DFT results

Formula & Symmetry & System & Functional & Strain-induced change in total energy [meV atom⁻¹] & Mean biaxial stress (tension positive) [GPa] \\
\hline
Au3Cu5Co2Fe2 & Cm & (001) plane strained biaxially by -0.5% & EAM (force field) & 0.122 & -0.308 \\
Ca3Cu2O4Cl2 & I4/mmm & +2% biaxial strain in the (100) plane, other dimensions held & PET-OMat-S (machine-learned potential) & 4.899 & 2.531 \\